First-principles data

1. hexagonal VTiTe2 (space group P6_3/mmc): r2SCAN+rVV10 energy of the FM state above the lowest magnetic order (collinear or noncollinear) 93 meV per magnetic atom
2. orthorhombic PdMn2 (space group Cmcm): r²SCAN energy of the FM state above the lowest magnetic order (collinear or noncollinear) 247 meV per magnetic atom
3. monoclinic Sn4Mn3Li8O15 (space group C2/m): r2SCAN+U energy of the FM state above the lowest magnetic order (collinear or noncollinear) 63 meV per magnetic atom
4. orthorhombic VFeO3 (space group Pna2_1): r²SCAN energy of the FM state above the lowest magnetic order (collinear or noncollinear) 145 meV per magnetic atom
5. monoclinic Ta7Cr3O19 (space group Pm): r²SCAN energy of the FM state above the lowest magnetic order (collinear or noncollinear) 204 meV per magnetic atom
6. hexagonal Ga3Fe (space group P6_3/mmc): r²SCAN energy of the FM state above the lowest magnetic order (collinear or noncollinear) 139 meV per magnetic atom